K1 Li1 Te1 (P4/nmm, no. 129)
functional: HSE06
calculated bandgap: 3.38 eV